Calculations on Tl3OI (P63/mmc) with r²SCAN+rVV10 shifted to the HSE06 gap yield a refractive index at 589 nm (E ⊥ c) of 3.29 and a real part of the refractive index for E ∥ c at 589 nm of 3.02.
With r²SCAN+rVV10 shifted to the HSE06 gap, we obtain for Ba1 K2 Np1 S4 (P2/m) a principal index of refraction at λ = 589 nm with vibration direction 35° from c of 2.05, a refractive index along the b axis at 589 nm of 2.26 and an index of refraction at 17° to the a-axis for a wavelength of 589 nm of 2.28.
Calculations on La2WN4 (Fddd) with r²SCAN shifted to the HSE06 gap yield a refractive index along the a axis at 589 nm of 2.68, a refractive index along the b axis at 589 nm of 2.75 and a real part of the refractive index for E ∥ c at 589 nm of 2.62.
With r²SCAN shifted to the HSE06 gap, we obtain for Cu1 H3 O7 S1 Tb1 (Pnma) a refractive index along the a axis at 589 nm of 1.63, a refractive index along the b axis at 589 nm of 1.66 and a real part of the refractive index for E ∥ c at 589 nm of 1.67.